The (101) surface of YAuBi2 (space group P4/nmm) (8.3 Å film) was studied in mTASK, where its work function φ equals 3.71 eV.
A (100)-cut slab of AuIn8Bi2 intermetallic (film thickness ~8 Å, plane indexed on the ordered lattice) was studied in HSE06 hybrid DFT, where its work function φ equals 3.72 eV.
A (001) slab of tetragonal niobium nickel germanide (NbNiGe) (space group I4/mmm) (19.3 Å slab) was studied in r2SCAN meta-GGA, where its work function φ equals 3.32 eV.
Within GAM, a (100) slab of tetragonal AuAg8 intermetallic (space group I4/mmm) (12.9 Å slab) is found to have a work function φ of 3.96 eV.